DFT results

## Bi2CoO5 (C2/c, No. 15)
r2SCAN+U shifted to the HSE06 gap results
photon energy hν at the 10 per micron onset of direct absorption: 0.88 eV

## bilayer with palladium disulfide on top of zirconium diselenide
r2SCAN+rVV10 results
interface dipole: -0.072 eV

## Y3Mg2RhIr2Zn (Amm2, No. 38)
r²SCAN results
principal component of the electric field gradient at the iridium site: 15.4 ×10²¹ V/m²
(Vxx − Vyy)/Vzz at the Ir site: 0.47
magnitude of the Ir quadrupole coupling constant: 305 MHz
highest Ir NQR frequency: 158 MHz

## FeCoPt6 (P4/mmm, No. 123)
r²SCAN results
n(Fe 3d) per atom summed over filled states: 6.4
DOS-weighted average of E − EF over occupied Fe 3d states: -4.06 eV
n(Co 3d) per atom summed over filled states: 7.5
DOS-weighted average of E − EF over occupied Co 3d states: -2.84 eV
n(Pt 5d) per atom summed over filled states: 9.0
DOS-weighted average of E − EF over occupied Pt 5d states: -3.63 eV

## Ba8SbP4 (F-43m, No. 216)
r2SCAN+rVV10 results
n(Ba 5p) per atom summed over filled states: 6.0
centroid of the occupied Ba 5p PDOS (E_VBM = 0): -13.53 eV
n(Sb 5s) per atom summed over filled states: 1.8
centroid of the occupied Sb 5s PDOS (E_VBM = 0): -7.62 eV
n(Sb 5p) per atom summed over filled states: 4.9
centroid of the occupied Sb 5p PDOS (E_VBM = 0): -0.73 eV

## La2Co3Sn (R-3m, No. 166)
r2SCAN + spin-orbit coupling results
anisotropy constant K: -0.86 MJ/m³
magnetocrystalline anisotropy energy: -0.22 meV per magnetic atom

## V2FePt (P4/mmm, No. 123)
r²SCAN results
principal component of the electric field gradient at the platinum site: 5.95 ×10²¹ V/m²
(Vxx − Vyy)/Vzz at the Pt site: 0.00

## AlVO4 (C2/m), Al on V's site, in the growth that favours it most
r2SCAN with HSE06 band edges results
defect formation energy with EF halfway between the VBM and CBM: 3.12 eV

## Ni4RhPt5 (P4/mmm, No. 123)
r2SCAN + spin-orbit coupling results
anisotropy constant K: 3.28 MJ/m³
magnetocrystalline anisotropy energy: 0.55 meV per magnetic atom
μ₀H_K: 14 T
hardness parameter κ: 3.52
upper limit of the energy product: 66 kJ/m³

## Rh2IrPt2 (Immm, No. 71)
r²SCAN results
principal component of the electric field gradient at the rhodium site: 0.24 ×10²¹ V/m²
(Vxx − Vyy)/Vzz at the Rh site: 0.66
principal component of the electric field gradient at the iridium site: -0.97 ×10²¹ V/m²
(Vxx − Vyy)/Vzz at the Ir site: 0.31
magnitude of the Ir quadrupole coupling constant: 19.2 MHz
highest Ir NQR frequency: 9.74 MHz

## FeSn2 (C2/m)
r2SCAN + spin-orbit coupling results
Fe orbital magnetic moment (spin quantization axis along [−0.61 0 1]): 0.075 μB
orbital moment μL of Fe for b-axis magnetisation: 0.081 μB

## monoclinic Dy2O3, Y substituting for Dy, site 4i at 0.47 0 0.19, in the growth that favours it most
r2SCAN with HSE06 band edges results
remark: further charges may be stable
formation energy at the VBM for charge state 0: 0.01 eV

## SrBiS2F (P4/nmm, No. 129)
r2SCAN+rVV10 shifted to the HSE06 gap results
linear absorption coefficient (direct transitions, 589 nm): 26 per μm

## La4Si2O7Se3 (I41/amd), N on O's site, site 8e at 0 0.25 0.14, in the growth that favours it most
r2SCAN with HSE06 band edges results
defect formation energy with EF halfway between the VBM and CBM: 0.38 eV

## Fe6Co (R-3, No. 148)
r²SCAN results
elastic constant C44: 54.2 GPa
elastic constant C14: 23.0 GPa

## PdPt2B (Cmcm, No. 63)
r²SCAN results
lowest plasmon energy: 20.17 eV